With DFT-r2SCAN, we obtain for intergranular diffusion of Mg in fcc Al along the (321)[-111] symmetric tilt CSL boundary (Σ7) (remark: this method missed its lab check) an Em of the Mg–vacancy complex on Al sites, ∥ [-111] of 1.01 eV and an Em of the Mg–vacancy complex on Al sites, ∥ [1-45] of 1.01 eV.